Simulation summary

Formula & Case & Theory & Remark & Result \\
\hline
P63mc GaN containing 1.2×10²¹ cm⁻³ of Hf_Ga substitutional defects (2.78% of Ga sites) & periodic array of neutral dopants, at the undoped r2SCAN lattice, no spin-orbit coupling & DFT (r2SCAN) & the same calculation in HSE06 missed its lab check & optical band gap widening of the undoped host with the same number of electrons in the rigid-band model 1.526 eV; optical mass for the same number of electrons added to the frozen bands of the undoped host 0.463 mₑ; unscreened plasma energy of the undoped host in the rigid-band approximation at the same electron concentration 1.91 eV \\
rutile GeO2 (P42/mnm) with a 6.25% Ta fraction on the Ge sublattice (2.2×10²¹ cm⁻³) & periodic array of neutral dopants, at the undoped r2SCAN lattice, no spin-orbit coupling & DFT (r2SCAN) & the same calculation in HSE06 missed its lab check; dopant states pin the Fermi level, so the carrier count is an estimate & optical band gap widening of the undoped host with the same number of electrons in the rigid-band model 0.458 eV; optical mass for the same number of electrons added to the frozen bands of the undoped host 0.323 mₑ; unscreened plasma energy of the undoped host in the rigid-band approximation at the same electron concentration 0.875 eV \\
InSb (F-43m) with C on 1.56% of the Sb sites (2.3×10²⁰ cm⁻³) & periodic array of neutral dopants, at the undoped r2SCAN+rVV10 lattice, no spin-orbit coupling & DFT (r2SCAN) & the same calculation in HSE06 missed its lab check; the doped cell's gap is inverted & doping-induced increase in optical bandgap 0.121 eV \\
GaAlAs2:Cd (P-4m2, [Cd] = 6.8×10²⁰ cm⁻³, 6.25% of Ga sites) & ordered alloy, periodic array of neutral dopants, at the undoped r2SCAN lattice, no spin-orbit coupling & HSE06 on r²SCAN geometries & this method missed its lab check & Burstein–Moss shift of the undoped host at the same hole concentration in the rigid-band approximation 0.254 eV; conductivity effective mass of the undoped host with the same number of holes in the rigid-band model 0.470 mₑ; unscreened plasma energy of the undoped host in the rigid-band approximation at the same hole concentration 1.42 eV \\
rutile GeO2 (P42/mnm) with a 2.08% Cl fraction on the O sublattice (1.5×10²¹ cm⁻³) & periodic array of neutral dopants, at the undoped r2SCAN lattice, no spin-orbit coupling & TASK on r²SCAN geometries & the same calculation in HSE06 missed its lab check & optical band gap widening of the undoped host with the same number of electrons in the rigid-band model 1.458 eV; optical mass for the same number of electrons added to the frozen bands of the undoped host 0.500 mₑ; unscreened plasma energy of the undoped host in the rigid-band approximation at the same electron concentration 2.03 eV \\
SnO2 (P42/mnm) with a substitutional iodine concentration of 1.1×10²¹ cm⁻³ (2.08% of the oxygen positions) & periodic array of neutral dopants, at the undoped r2SCAN lattice, site symmetry m, no spin-orbit coupling & DFT (r2SCAN) & the same calculation in HSE06 missed its lab check; another form is close in energy, and other methods may prefer it & optical band gap widening of the undoped host with the same number of electrons in the rigid-band model 1.486 eV; optical mass for the same number of electrons added to the frozen bands of the undoped host 0.405 mₑ; unscreened plasma energy of the undoped host in the rigid-band approximation at the same electron concentration 1.98 eV \\
GaAlAs2:Se (P-4m2, [Se] = 3.4×10²⁰ cm⁻³, 1.56% of As sites) & ordered alloy, periodic array of neutral dopants, at the undoped r2SCAN lattice, no spin-orbit coupling & DFT (r2SCAN) & the same calculation in HSE06 missed its lab check & optical band gap widening of the undoped host with the same number of electrons in the rigid-band model 0.312 eV; optical mass for the same number of electrons added to the frozen bands of the undoped host 0.277 mₑ; unscreened plasma energy of the undoped host in the rigid-band approximation at the same electron concentration 1.31 eV \\
In-site-doped InAs (F-43m) with 2.8×10²⁰ Hg atoms per cm³ (1.56% of that sublattice) & periodic array of neutral dopants, at the undoped r2SCAN+rVV10 lattice, no spin-orbit coupling & LAK on r²SCAN geometries & the same calculation in HSE06 missed its lab check & doping-induced increase in optical bandgap 0.172 eV; hole conductivity effective mass 0.513 mₑ; unscreened plasma frequency 0.864 eV \\
C-doped GaAlAs2 (P-4m2, 1.4×10²¹ cm⁻³, 6.25% of As sites substituted) & ordered alloy, periodic array of neutral dopants, at the undoped r2SCAN lattice, no spin-orbit coupling & LAK on r²SCAN geometries & the same calculation in HSE06 missed its lab check & doping-induced increase in optical bandgap 0.110 eV; hole conductivity effective mass 0.542 mₑ; unscreened plasma frequency 1.87 eV \\
GaAlAs2:Zn (P-4m2, [Zn] = 6.8×10²⁰ cm⁻³, 6.25% of Ga sites) & ordered alloy, periodic array of neutral dopants, at the undoped r2SCAN lattice, no spin-orbit coupling & DFT (r2SCAN) & the same calculation in HSE06 missed its lab check & Burstein–Moss shift of the undoped host at the same hole concentration in the rigid-band approximation 0.266 eV; conductivity effective mass of the undoped host with the same number of holes in the rigid-band model 0.484 mₑ; unscreened plasma energy of the undoped host in the rigid-band approximation at the same hole concentration 1.40 eV \\
Zn2SnO4 (P4122) with F replacing 6.25% of the O atoms, i.e. 3.1×10²¹ F atoms per cm³ & periodic array of neutral dopants, site beside 3 Zn and 1 Sn, at the undoped r2SCAN lattice, site symmetry 1, no spin-orbit coupling & TASK on r²SCAN geometries & the same calculation in HSE06 missed its lab check; another form is close in energy, and other methods may prefer it & optical band gap widening of the undoped host with the same number of electrons in the rigid-band model 1.800 eV; optical mass for the same number of electrons added to the frozen bands of the undoped host 0.619 mₑ; unscreened plasma energy of the undoped host in the rigid-band approximation at the same electron concentration 2.62 eV \\
rutile GeO2 (P42/mnm) with a 3.12% Cl fraction on the O sublattice (2.2×10²¹ cm⁻³) & periodic array of neutral dopants, at the undoped r2SCAN lattice, no spin-orbit coupling & DFT (r2SCAN) & the same calculation in HSE06 missed its lab check & optical band gap widening of the undoped host with the same number of electrons in the rigid-band model 1.869 eV; optical mass for the same number of electrons added to the frozen bands of the undoped host 0.557 mₑ; unscreened plasma energy of the undoped host in the rigid-band approximation at the same electron concentration 2.35 eV \\
Te-site-doped CdTe (F-43m) with 9.0×10²⁰ Cl atoms per cm³ (6.25% of that sublattice) & periodic array of neutral dopants, at the undoped r2SCAN+rVV10 lattice, no spin-orbit coupling & HSE06 on r²SCAN geometries & this method missed its lab check; the sampled k-points may miss some valleys & increase in the optical gap ΔE_g,opt (undoped host, equal electron density in jellium) 1.288 eV; conductivity effective mass of the undoped host with an equal electron concentration in jellium 0.354 mₑ; unscreened ħω_p (undoped host, same electron count, jellium background) 1.88 eV \\